Calculated properties

TASK run on a C vacancy with 4 N in place of 4 Si beside it near the interface of SiO2 on the polar faces of 4H-SiC, 3.8 Å into the 4H-SiC from interface 1, the Si face, (0001), of 4H-SiC against SiO2 (remark: one site in one model; includes a wider rearrangement of the stack; the same calculation in HSE06 missed its lab check) finished: (+3/+2) charge transition level above the VBM of 4H-SiC = 0.01 eV, (+2/+1) charge transition level above the VBM of 4H-SiC = 0.66 eV, (+1/0) charge transition level above the VBM of 4H-SiC = 1.45 eV, (0/-1) charge transition level above the VBM of 4H-SiC = 2.51 eV
HSE06 run on interstitial hydrogen close to the interface of Al2O3 with the (0001) face of 4H-SiC, 4.8 Å into the 4H-SiC from interface 2, the C face, (000-1), of 4H-SiC against Al2O3, bonded to 1 C + 1 Si at charge +1, bonded to 3 Si at charge -1 (remark: one site in one model; a metastable level; this method missed its lab check) finished: (+1/0) charge transition level above the VBM of 4H-SiC = 2.37 eV, +1/0 ionization level below the CBM of 4H-SiC = 0.77 eV, (+1/0) charge transition level above the a-Al2O3 VBM = 4.91 eV, E_c − E(+1/0), amorphous Al2O3 = 0.52 eV, (0/-1) charge transition level above the VBM of 4H-SiC = 1.19 eV, 0/-1 ionization level below the CBM of 4H-SiC = 1.95 eV